{"compound": "In8N4P2SbAs", "space_group": "P1", "method": "PET-MAD-S 1.6 (machine-learned potential)", "aggregate compressional wave velocity V_P [km/s]": 4.457, "isotropic aggregate V_S [km/s]": 2.220, "θ_D^el [K]": 266.9}
{"compound": "intermetallic Ti₃In", "space_group": "#221", "system": "Ge dopant on an In site, substituted fraction x = 1/8", "method": "TM", "ΔE_sub [eV]": -1.05}
{"compound": "MoTe2", "space_group": "P-6m2", "method": "TASK", "direction-averaged hole mass m_h (harmonic mean) [m_0]": 1.569}
{"compound": "intermetallic Nb₂Rh(101) surface", "space_group": "#140", "system": "6.0 Å slab", "method": "DFT-r2SCAN", "⟨d_NN⟩ [Å]": 2.588, "z_max − z_min of the slab's atomic positions [Å]": 4.236, "minimum interatomic distance [Å]": 2.537}
{"compound": "ruthenium iron silicide RuFeSi", "space_group": "#63", "method": "DFT-PBEsol", "lattice parameter a [Å]": 3.803, "length of lattice vector b [Å]": 8.146, "unit cell dimension c [Å]": 4.648}
{"compound": "intermetallic Pd₅Ni(101) surface", "space_group": "#123", "system": "10.6 Å slab", "method": "HISS", "magnetic moment [Bohr magnetons per atom]": 0.52}
{"compound": "platinum nickel silicide Pt₆Ni₅Si", "space_group": "#12", "system": "Fe dopant on a Ni site (site 3 of 3), substituted fraction x = 1/15", "method": "DFT-PBEsol", "remark": "doubtful", "density of states N(E) averaged over approximately E_F ± 0.4 eV [states/eV per atom]": 1.237, "net spin magnetization integrated over the cell [μ_B]": 14.09}
{"compound": "Ga₇AlP₆As₂", "space_group": "#35", "system": "neutral P vacancy (site 3 of 3), 32 atoms/cell", "method": "DFT-HSE06", "remark": "doubtful", "net spin magnetization integrated over the cell [μ_B]": 0.000, "maximum local spin moment [μ_B]": 0.000}
{"compound": "intermetallic Cu₈Al₃(100) surface", "space_group": "#12", "system": "4.0 Å slab", "method": "DFT-PBEsol", "E_vac − E_F [eV]": 4.53}
{"compound": "intermetallic Ca₂PdAl₃(101̄0) surface", "space_group": "#194", "system": "14.5 Å slab", "method": "vdW-DF3-opt2", "E_vac − E_F [eV]": 3.15}
{"compound": "Ag₂GaBSe₄", "space_group": "#82", "system": "Hg dopant on a Ga site, substituted fraction x = 1/4", "method": "DFT-HSE06", "calculated largest eigenvalue gap in the neighborhood of the Fermi level [eV]": 1.737, "calculated E_LUMO − E_HOMO [eV]": 0.000}
{"compound": "Mn3ZnC2", "space_group": "P63/mmc", "system": "Cr substituting for Mn (3-fold site), 1 in 24", "method": "MACE-MPA-0 (machine-learned potential)", "ΔE_sub [eV]": 0.38}
{"compound": "intermetallic YNi₂Zn₃", "space_group": "#191", "system": "neutral Y vacancy, 36 atoms per supercell, pure elements as reference", "method": "DFT-r2SCAN", "energy of formation [eV]": 4.11}
{"compound": "intermetallic La₅Ag₄Cu", "space_group": "#123", "method": "DFT-r2SCAN", "cell volume per atom [Å3/atom]": 27.0}
{"compound": "barium yttrium tantalate(100) surface", "space_group": "#87", "system": "11.8 Å slab", "method": "DFT-r2SCAN", "surface energy γ [J m-2]": 1.24}
{"compound": "intermetallic Nb₂MnPd(110) surface", "space_group": "#123", "system": "8.1 Å slab", "method": "DFT (LDA)", "E_vac − E_F [eV]": 4.52}
{"compound": "SbSeS", "space_group": "Cm", "method": "r2SCAN+D3(BJ)", "direction-averaged hole mass m_h (harmonic mean) [m_0]": 0.344, "mixing energy relative to SbSe₂ and SbS₂ in the C2/m structure [meV atom⁻¹]": 8.885}
{"compound": "intermetallic Ta₂Nb₃Ru₅", "space_group": "#10", "system": "Hf dopant on a Ta site, substituted fraction x = 1/6", "method": "r2SCAN+SOC", "remark": "doubtful: it includes the strain energy of another functional's geometry", "ΔE_sub [eV]": -0.36}
{"compound": "BaSr₃Cu₂As₂O₂", "space_group": "#6", "method": "DFT-HSE06", "cell volume per atom [Å3/atom]": 22.2}
{"compound": "La2AuGe", "space_group": "P4/mmm", "system": "(110) surface, 7.7 Å film", "method": "DFT-r2SCAN", "surface energy γ [J m-2]": 0.73}
{"compound": "TiMn2Pt", "space_group": "P4/mmm", "method": "TM", "density of states N(E) averaged over approximately E_F ± 0.4 eV [states/eV per atom]": 1.022, "spin polarization near the Fermi level [%]": 9.93, "maximum local spin moment [μ_B]": 3.279}
{"compound": "Cu₃AsS₄", "space_group": "#215", "system": "Fe dopant on an As site, substituted fraction x = 1/4", "method": "DFT-HSE06", "density of states N(E) averaged over approximately E_F ± 0.4 eV [states/eV per atom]": 0.301, "spin polarization near the Fermi level [%]": 39.16, "net spin magnetization integrated over the cell [μ_B]": 3.013, "maximum local spin moment [μ_B]": 3.778}
{"compound": "La2Pd3InSi4", "space_group": "P-4m2", "system": "Cu substituting for Pd (5-fold site), 1 in 12", "method": "DFT-HSE06", "ΔE_sub [eV]": 1.43}
{"compound": "B2 VRu", "space_group": "#221", "system": "Ag dopant on a vanadium site, substituted fraction x = 1/16", "method": "DFT-PBEsol", "ΔE_sub [eV]": 0.80}